ωB97M-V/SMD//B3LYP-D4 predicts that the cleavage of the Si–N bond by aqueous F⁻ in the SiF3-NHBH2 cluster model of SiBN (3 additional explicit water molecules, 1 M etchant, associative mechanism) (remark: this method missed its lab check; the change with temperature is unreliable; ωB97M-V's Si-N barriers are far below those from measured etch rates) has a Gibbs energy barrier at 80 °C (largest rise from the reactants or any minimum reached first) of 79.1 kJ/mol and a log10 of the Eyring rate per bond in s⁻¹ (80 °C, 1 mol/L of etchant) of 1.2.